Computed values

formula; system; theory; remark; ¹⁷O NMR quadrupolar coupling parameter C_Q [MHz]
am-InGaZnO4; "O atom (bonded to 2 In and 2 Ga; 3.03 Å from the defect) at an O vacancy holding two H (charge 0; as two H on metals; the missing O was bonded to 2 In, 1 Ga and 1 Zn; nearest metals Ga at 2.1 Å, In at 2.2 Å, Zn at 2.3 Å, In at 2.5 Å and Zn at 3.2 Å)"; LAK on r²SCAN geometries; "such values missed their lab check; a learned potential made the glass"; -2.20